DFT results

strontium titanium niobium oxide Sr4Ti3NbO12 (Im-3m, cubic) | r²SCAN+U (remark: metallic, and in good metals electrons carry most of the heat) | ratio of bulk to shear moduli (K/G) 1.64 | P-wave velocity VP 8.02 km s⁻¹ | shear wave velocity 4.65 km s⁻¹ | average speed of sound 5.17 km s⁻¹ | Debye characteristic temperature 667 K | κph,min 1.8 W/(m·K)
yttrium rhodium phosphide YRhP (I41md, tetragonal) | DFT-r2SCAN | volume-normalised absorption cross-section of a small spherical particle in water over 400–700 nm 23 μm²/μm³ | volume-normalised absorption cross-section of a small spherical particle in water over 700–1350 nm 6.3 μm²/μm³
strontium vanadium oxide SrVO3 (P4/mbm, tetragonal) | r²SCAN+U | bulk modulus B0 178 GPa
potassium lithium rhenium bromide KLi2ReBr8 (P-1, triclinic) | DFT-HSE06 | theoretical bandgap 0.78 eV
Ce2Te4O11Cl2 (P-1, triclinic) | DFT-r2SCAN | shortest Te–O distance 1.84 Å | shortest Ce–O distance 2.16 Å | shortest Te–Cl distance 2.78 Å
SrCuCmS3 (Cmcm, orthorhombic) | DFT-HSE06 | theoretical Eg (direct) 2.48 eV | bandgap calculated with spin–orbit coupling (SOC) 2.21 eV
PuCu2LaO2Te2 (P4mm, tetragonal) | DFT-r2SCAN | theoretical bandgap 0.48 eV
La4Ni3Sn (Pmm2) | DFT-r2SCAN | La 5d electron count per atom (filled states) 2.3 | occupied La 5d band center relative to the Fermi level -1.74 eV | La 4f electron count per atom (filled states) 0.2 | occupied La 4f band center relative to the Fermi level -1.48 eV | Ni 3d electron count per atom (filled states) 8.9 | occupied Ni 3d band center relative to the Fermi level -1.82 eV
chromium uranium technetium oxide Cr2UTcO8 (Cmmm, orthorhombic) | r²SCAN+U | electron band mass 5.40 m₀
calcium zirconium tin nitride Ca3Zr2SnN6 (C2/m, monoclinic) | DFT-r2SCAN | single-crystal elastic constant C11 336 GPa | single-crystal elastic constant C12 101 GPa | single-crystal elastic constant C13 73.3 GPa | single-crystal elastic constant C22 336 GPa | single-crystal elastic constant C23 73.5 GPa | single-crystal elastic constant C33 335 GPa
Pd-Ag compound PdAg3 (Pm-3m, cubic) | DFT-r2SCAN | Re εr at 633 nm wavelength -10 | imaginary relative permittivity (2nk) at 633 nm 11
OsScSr2O6 double perovskite | DFT-r2SCAN | magnitude of the spin contribution to the osmium magnetic moment in the presence of SOC 1.27 Bohr magnetons
La-Sc compound LaSc7 (Fm-3m, cubic) | DFT-r2SCAN | density of states at the Fermi level 1.44 per eV per atom
magnesium aluminum vanadium oxide Mg30AlVO32 (P4/mmm, tetragonal) | r²SCAN+U | enthalpy of formation -2.97 eV/atom
Ac4AuI5 (C2/m) | r²SCAN+rVV10 | average Au Bader charge -2.69 e | average Ac Bader charge 1.67 e | average I Bader charge -0.80 e
Ni2AlGe3 (C2221) | DFT-r2SCAN | enthalpy of formation -0.26 eV/atom